DFT results

## amorphous SiO$_{2}$ with 4.1 OH per 100 Å² of surface, reaction O-H* + SiMe2Cl2 → O-SiMe2Cl* + HCl (SiMe2Cl2 = dichlorodimethylsilane), 1.45 nm² surface unit cell
ωB97M-V//r2SCAN+rVV10 results
remark: r2SCAN+rVV10 missed its lab check on barriers; one patch of a glass that a learned potential made; the reference surface relaxed to a lower form; the slab has a lower form
transition-state energy relative to the separated reactants: 0.23 eV